Simulation summary

crystal  method  remark  minimum energy thermochemically required for the reaction at 0 K [eV]
e + Si(CF₃)F₂ → CF₃ + SiF₂+ + 2e (dissociative ionization, gas phase)  ωB97M-V//ωB97X-D3(BJ)  not checked against measurements  12.09
the gas-phase dissociative ionization e⁻ + SiCl(NH3) → SiCl + NH3⁺ + 2 e⁻  PBE0-D3(BJ)//ωB97X-D3(BJ)  not checked against measurements  10.97